low-density a-InGaZnO<sub>4</sub> (ρ = 5.53 g/cm³), O atom (bonded to 2 In and 1 Ga; 3.27 Å from the defect) at an O vacancy holding one H (charge -1; as H on metal; the missing O was bonded to 1 In, 1 Ga and 2 Zn; nearest metals Ga at 1.9 Å, Zn at 2.0 Å, In at 2.2 Å, Zn at 2.7 Å and Ga at 3.5 Å); HSE06 on r2SCAN geometries (remark: such values missed their lab check; a learned potential made the glass; it may ionize in a larger cell; metals trap two of the electrons, and in HSE06 such forms are almost never as stable as charge +1); C_Q (e²qQ/h) of ¹⁷O 4.97 MHz